r2SCAN+rVV10 on rescaled PBEsol geometries run on Ni (space group Fm-3m), step along [011] on the (100) surface, unreconstructed, one layer high (remark: this method missed its lab check) finished: isolated-step energy per unit length (extrapolated from terrace widths of 3.7 to 13.5 Å) = 72.7 meV/Å